First-principles data

compound; space group; theory; net magnetization [μB per atom]
potassium lithium beryllium fluoride (KLiBeF₄); P6₃, #173; r2SCAN; 0.00
potassium gold fluoride (KAuF₄); I4/mcm, #140; r2SCAN; 0.00
Fe-Rh compound Fe₇Rh; Im-3m, #229; r2SCAN; 2.51
titanium niobium carbide (Ti₂NbC₃); Immm, #71; r2SCAN; 0.00